Simulation summary

the gas-phase reaction V(OEt)4 + NH3 → V(NH2)(OEt)3 + EtOH was studied in r²SCAN-D4//PBE0-D3(BJ) (remark: not checked against measurements), where its reaction enthalpy at 298 K equals 52.6 kJ mol⁻¹.